{"compound": "Sn1 Te4 Zr1", "space_group": "Cmc2_1, no. 36", "method": "mBEEF", "remark": "doubtful: it includes the strain energy of another functional's geometry", "E_f [eV per atom]": -0.60}
{"compound": "Pb4N2Se", "space_group": "Cmcm", "method": "PBEsol", "E_f [eV per atom]": 0.28}